Calculated properties

When the lead hafnium zirconium oxide Pb2HfZrO6 [P1] is calculated with GGA-PBEsol (remark: doubtful), the Voigt–Reuss–Hill shear modulus is 49.70 GPa, the E_VRH is 129.6 GPa, the Poisson's ratio (Voigt–Reuss–Hill average) is 0.304, the polycrystalline longitudinal sound velocity is 4.404 km s⁻¹, the isotropic aggregate V_S is 2.337 km s⁻¹ and the Debye temperature derived from elastic moduli is 320.8 K.

When the magnesium copper tin antimonide Mg4Cu4Sn3Sb [P-43m] is calculated with PET-OMAD-S (machine-learned potential), the Voigt–Reuss–Hill shear modulus is 37.47 GPa, the E_VRH is 95.18 GPa, the highest Γ-point phonon frequency of the simulation cell is 242.8 cm-1, the ΔE_mix vs. F-43m MgCuSn and F-43m MgCuSb is -1.126 meV per atom, the Poisson's ratio (Voigt–Reuss–Hill average) is 0.270 and the polycrystalline longitudinal sound velocity is 4.482 km s⁻¹.

We ran GGA-PBEsol on InAl5P3Bi3 [P3m1] and found that its Voigt–Reuss–Hill shear modulus is 22.03 GPa, its E_VRH is 58.06 GPa, its C11 is 83.99 GPa, its C12 is 37.56 GPa, its C13 is 32.77 GPa and its C33 is 105.8 GPa.

When the strontium niobium oxide SrNbO2 [R-3m] is calculated with PET-OMat-S (machine-learned potential), the Voigt–Reuss–Hill shear modulus is 54.35 GPa, the E_VRH is 144.7 GPa, the highest Γ-point phonon frequency of the simulation cell is 427.5 cm-1, the Poisson's ratio (Voigt–Reuss–Hill average) is 0.331, the polycrystalline longitudinal sound velocity is 5.693 km s⁻¹ and the isotropic aggregate V_S is 2.859 km s⁻¹.

We ran PET-OMat-S+D3(BJ) (machine-learned potential) on MgHg3Zn2S2Se4 [P1] and found that its Voigt–Reuss–Hill shear modulus is 17.50 GPa, its E_VRH is 47.46 GPa, its highest Γ-point phonon frequency of the simulation cell is 340.7 cm-1, its ΔE_mix vs. Imm2 Mg2ZnSSe2 and Imm2 Hg2ZnSSe2 is 2.829 meV per atom, its Poisson's ratio (Voigt–Reuss–Hill average) is 0.356 and its polycrystalline longitudinal sound velocity is 3.541 km s⁻¹.

We ran HSE06 on intermetallic La2PtAu [P4/mmm] and found that its Voigt–Reuss–Hill shear modulus is 18.40 GPa, its E_VRH is 51.20 GPa, its C11 is 120.6 GPa, its C12 is 58.30 GPa, its C13 is 59.98 GPa and its C33 is 108.7 GPa.

When intermetallic TaMo5 [P-3m1] is calculated with PET-OMat-S (machine-learned potential), the Voigt–Reuss–Hill shear modulus is 101.8 GPa, the E_VRH is 267.7 GPa, the C11 is 369.1 GPa, the C12 is 169.0 GPa, the C13 is 183.3 GPa and the C33 is 357.4 GPa.

We ran PET-OMAD-S (machine-learned potential) on CuAl3As2Se2 [P-4m2] and found that its Voigt–Reuss–Hill shear modulus is 30.50 GPa, its E_VRH is 79.69 GPa, its C11 is 119.0 GPa, its C12 is 33.48 GPa, its C13 is 55.16 GPa and its C33 is 92.07 GPa.

When Cs2SrHgCl6 [Fm-3m] is calculated with PET-MAD-S 1.6+D3(BJ) (machine-learned potential), the Voigt–Reuss–Hill shear modulus is 9.82 GPa, the E_VRH is 26.34 GPa, the C11 is 42.53 GPa, the C12 is 20.09 GPa, the C44 is 8.99 GPa and the Poisson's ratio (Voigt–Reuss–Hill average) is 0.341.

When Zn5S2Te3 [Imm2] is calculated with PET-MAD-S 1.6 (machine-learned potential), the Voigt–Reuss–Hill shear modulus is 27.71 GPa, the E_VRH is 71.20 GPa, the highest Γ-point phonon frequency of the simulation cell is 299.6 cm-1, the Poisson's ratio (Voigt–Reuss–Hill average) is 0.285, the polycrystalline longitudinal sound velocity is 4.202 km s⁻¹ and the isotropic aggregate V_S is 2.306 km s⁻¹.

When SnSi4Ge5 [R3m] is calculated with PET-MAD-S 1.6 (machine-learned potential), the Voigt–Reuss–Hill shear modulus is 41.04 GPa, the E_VRH is 103.4 GPa, the C11 is 131.2 GPa, the C12 is 44.77 GPa, the C13 is 36.74 GPa and the C33 is 146.8 GPa.

When the strontium copper telluride SrCu2Te2 [I4/mmm] is calculated with PET-MAD-S 1.6 (machine-learned potential) (remark: doubtful: the cell is unstable against strain in DFT), the Voigt–Reuss–Hill shear modulus is 10.24 GPa, the E_VRH is 28.80 GPa, the C11 is 106.8 GPa, the C12 is 15.12 GPa, the C13 is 30.83 GPa and the C33 is 90.87 GPa.

When Ga2AlP2As [I-4m2] is calculated with PET-OMAD-S (machine-learned potential), the Voigt–Reuss–Hill shear modulus is 42.06 GPa, the E_VRH is 106.2 GPa, the C11 is 138.8 GPa, the C12 is 29.72 GPa, the C13 is 56.12 GPa and the C33 is 111.2 GPa.

When intermetallic NiAu2Zn [P4mm] is calculated with PET-OMat-S (machine-learned potential), the Voigt–Reuss–Hill shear modulus is 23.43 GPa, the E_VRH is 66.43 GPa, the C11 is 153.5 GPa, the C12 is 121.0 GPa, the C13 is 130.9 GPa and the C33 is 139.0 GPa.

When In4AlP4Sb [R3m] is calculated with PET-OMat-S (machine-learned potential), the Voigt–Reuss–Hill shear modulus is 29.95 GPa, the E_VRH is 76.19 GPa, the C11 is 102.1 GPa, the C12 is 35.78 GPa, the C13 is 29.07 GPa and the C33 is 109.6 GPa.

When intermetallic Al6ZrSn [Amm2] is calculated with PET-OMat-S (machine-learned potential), the Voigt–Reuss–Hill shear modulus is 30.05 GPa, the E_VRH is 79.47 GPa, the Poisson's ratio (Voigt–Reuss–Hill average) is 0.322, the polycrystalline longitudinal sound velocity is 5.244 km s⁻¹, the isotropic aggregate V_S is 2.685 km s⁻¹ and the Debye temperature derived from elastic moduli is 338.5 K.

We ran PET-OMAD-S (machine-learned potential) on AgIn3As2Te2 [P-4m2] and found that its Voigt–Reuss–Hill shear modulus is 18.36 GPa, its E_VRH is 48.71 GPa, its C11 is 73.87 GPa, its C12 is 25.64 GPa, its C13 is 39.86 GPa and its C33 is 62.62 GPa.

When K5AgO2Te [P4/mmm] is calculated with MACE-MPA-0 (machine-learned potential), the Voigt–Reuss–Hill shear modulus is 10.90 GPa, the E_VRH is 28.23 GPa, the C11 is 41.41 GPa, the C12 is 7.83 GPa, the C13 is 15.18 GPa and the C33 is 50.93 GPa.

We ran PET-OMat-S (machine-learned potential) on intermetallic Rh2Ga2Sn [P-3m1] and found that its Voigt–Reuss–Hill shear modulus is 26.90 GPa, its E_VRH is 75.04 GPa, its C11 is 167.5 GPa, its C12 is 82.27 GPa, its C13 is 89.84 GPa and its C33 is 220.5 GPa.

We ran PET-MAD-S 1.6 (machine-learned potential) on the calcium zirconium hydride CaZrH6 [Fm-3m] and found that its Voigt–Reuss–Hill shear modulus is 11.49 GPa, its E_VRH is 30.34 GPa, its C11 is 84.90 GPa, its C12 is -0.39 GPa, its C44 is 2.70 GPa and its Poisson's ratio (Voigt–Reuss–Hill average) is 0.320.

We ran SevenNet-l3i5 (machine-learned potential) on intermetallic Rh2AgIn3 [P4/mmm] and found that its Voigt–Reuss–Hill shear modulus is 8.41 GPa, its E_VRH is 24.58 GPa, its C11 is 115.2 GPa, its C12 is 106.6 GPa, its C13 is 93.92 GPa and its C33 is 120.6 GPa.

We ran PET-OMAD-S (machine-learned potential) on the zirconium nickel phosphide ZrNi2P2 [P-3m1] and found that its Voigt–Reuss–Hill shear modulus is 63.28 GPa, its E_VRH is 168.1 GPa, its C11 is 255.1 GPa, its C12 is 120.4 GPa, its C13 is 111.1 GPa and its C33 is 270.2 GPa.

We ran SevenNet-0 (machine-learned potential) on Mg4Hg2Se2TeS3 [C2] and found that its Voigt–Reuss–Hill shear modulus is 14.09 GPa, its E_VRH is 38.20 GPa, its Poisson's ratio (Voigt–Reuss–Hill average) is 0.355, its polycrystalline longitudinal sound velocity is 3.748 km s⁻¹, its isotropic aggregate V_S is 1.776 km s⁻¹ and its Debye temperature derived from elastic moduli is 197.7 K.

When the magnesium zinc cadmium telluride MgZn2CdTe4 [Pm] is calculated with PET-MAD-S 1.6 (machine-learned potential), the Voigt–Reuss–Hill shear modulus is 17.65 GPa, the E_VRH is 46.36 GPa, the Poisson's ratio (Voigt–Reuss–Hill average) is 0.313, the polycrystalline longitudinal sound velocity is 3.547 km s⁻¹, the isotropic aggregate V_S is 1.851 km s⁻¹ and the Debye temperature derived from elastic moduli is 195.6 K.

We ran MACE-MPA-0 (machine-learned potential) on intermetallic Nb2Ni3Co [R-3m] and found that its Voigt–Reuss–Hill shear modulus is 86.92 GPa, its E_VRH is 230.4 GPa, its C11 is 325.7 GPa, its C12 is 160.1 GPa, its C13 is 156.7 GPa and its C33 is 384.3 GPa.

When the magnesium cadmium zinc selenide MgCd2ZnSe4 [Pmm2] is calculated with PET-MAD-S 1.6+D3(BJ) (machine-learned potential), the Voigt–Reuss–Hill shear modulus is 18.39 GPa, the E_VRH is 49.48 GPa, the Poisson's ratio (Voigt–Reuss–Hill average) is 0.345, the polycrystalline longitudinal sound velocity is 3.937 km s⁻¹, the isotropic aggregate V_S is 1.915 km s⁻¹ and the Debye temperature derived from elastic moduli is 216.0 K.

When RaSnCl3F3 [P1] is calculated with GGA-PBEsol, the Voigt–Reuss–Hill shear modulus is 8.50 GPa, the E_VRH is 22.01 GPa, the highest Γ-point phonon frequency of the simulation cell is 491.4 cm-1, the Poisson's ratio (Voigt–Reuss–Hill average) is 0.295, the polycrystalline longitudinal sound velocity is 2.590 km s⁻¹ and the isotropic aggregate V_S is 1.397 km s⁻¹.

When the scandium indium nitride Sc4In3N7 [R3m] is calculated with PET-OMat-S (machine-learned potential), the Voigt–Reuss–Hill shear modulus is 108.6 GPa, the E_VRH is 271.1 GPa, the C11 is 351.7 GPa, the C12 is 104.0 GPa, the C13 is 88.67 GPa and the C33 is 344.5 GPa.

We ran GFN1-xTB (tight binding) on Al5P3As2 [Imm2] and found that its Voigt–Reuss–Hill shear modulus is 34.63 GPa, its E_VRH is 89.01 GPa, its Poisson's ratio (Voigt–Reuss–Hill average) is 0.285, its empirical Vickers hardness estimate is 5.230 GPa, its polycrystalline longitudinal sound velocity is 6.275 km s⁻¹ and its isotropic aggregate V_S is 3.440 km s⁻¹.

When Rb4Se3S [P3m1] is calculated with MACE-MPA-0 (machine-learned potential), the Voigt–Reuss–Hill shear modulus is 7.95 GPa, the E_VRH is 20.26 GPa, the C11 is 30.36 GPa, the C12 is 15.56 GPa, the C13 is 7.55 GPa and the C33 is 19.46 GPa.

We ran MACE-MPA-0+D3(BJ) (machine-learned potential) on the yttrium niobium oxide YNbO4 [P2/c] and found that its Voigt–Reuss–Hill shear modulus is 62.75 GPa, its E_VRH is 165.4 GPa, its Poisson's ratio (Voigt–Reuss–Hill average) is 0.318, its polycrystalline longitudinal sound velocity is 6.560 km s⁻¹, its isotropic aggregate V_S is 3.391 km s⁻¹ and its Debye temperature derived from elastic moduli is 487.5 K.

We ran MACE-MPA-0 (machine-learned potential) on CaAs2 [P21/m] and found that its Voigt–Reuss–Hill shear modulus is 26.13 GPa, its E_VRH is 66.33 GPa, its Poisson's ratio (Voigt–Reuss–Hill average) is 0.270, its polycrystalline longitudinal sound velocity is 4.250 km s⁻¹, its isotropic aggregate V_S is 2.387 km s⁻¹ and its Debye temperature derived from elastic moduli is 278.4 K.